Calculated properties

With vdW-DF2, we obtain for NH2 adsorbed on W(110), with half a layer of O in threefold hollows (2×1) (coverage 0.88 per nm², intact) a shortest bond from adsorbate N to surface W of 2.18 Å.